Simulation summary

lead zirconium titanium oxide (Pb₂ZrTiO₆) in #123 by PBE (remark: doubtful) -> hole eff. mass (directional harmonic avg.) 0.472 m_e